Computed values

PBEsol ΔSCF on HSE06 geometries run on monoclinic HfO2(001)/amorphous SiO2 stack, O atom (bonded to 2 Hf at 2.05 to 2.09 Å and 1 La at 2.25 Å; bonded to the added La; 2.0 Å into the monoclinic HfO2 from the interface) at an O vacancy with 2 La in place of 2 Hf beside it (charge 0; 0.9 Å into the monoclinic HfO2 from the interface) in a stack (remark: atoms' shifts narrowly missed their lab check; one small model of the interface; includes a wider rearrangement of the stack) finished: XPS binding-energy shift of O 1s from the same atom's defect-free value = -0.05 eV, O 1s initial-state shift referenced to the same atom without the defect = -0.01 eV, contribution of final-state screening to the oxygen 1s XPS shift compared with the same atom without the defect = -0.04 eV
r2SCAN ΔSCF on r2SCAN+rVV10 geometries run on TiN(111), with a full layer of O in the places of the next N, and H on one O in three, O atom (bonded to C and Hf; accepting an H bond from O; one of 4 alike) of intact adsorbed Hf(OMe)4, coverage 1.08 per nm² (remark: not checked against measurements; an idealized termination; the hole is probably overscreened in this small cell) finished: core-level O 1s binding-energy shift (relative to O bonded to C and Hf in gaseous Hf(OMe)4, after adding the adsorbate-free surface's work function) = -0.67 eV, final-state (screening) part of the O 1s shift (relative to O bonded to C and Hf in gaseous Hf(OMe)4, after adding the adsorbate-free surface's work function) = -1.35 eV
HSE06 ΔSCF on r2SCAN geometries run on Ga2O3 with an amorphous structure, O atom (neighbours Ga at 1.90 Å (which has 4 O), Ga at 1.93 Å (4 O), Ga at 1.99 Å (4 O); 2.31 Å from the defect) at an O vacancy holding one H (charge +1; as H on metal; the missing O was bonded to 3 Ga; nearest metals Ga at 1.7 Å, Ga at 2.0 Å, Ga at 2.0 Å, Ga at 2.9 Å and Ga at 3.1 Å) (remark: not checked against measurements; a learned potential made the glass; without the cell's charged background, about 0.2 eV higher per unit of positive charge) finished: XPS chemical shift ΔEb of the O 1s level relative to its mean in the defect-free film = 1.24 eV
HSE06 ΔSCF run on SiO2 on (111)-oriented Si, O atom (bonded to 1 H at 0.97 Å and 2 Si at 1.75 to 1.86 Å; bonded to the added H; 1.0 Å into the amorphous SiO2 from the interface) at interstitial H (charge +1; 1.2 Å into the amorphous SiO2 from the interface) in a stack (remark: atoms' shifts narrowly missed their lab check; one small model of the interface; a lower structure may be missing) finished: XPS binding-energy shift of O 1s from the same atom's defect-free value = 3.52 eV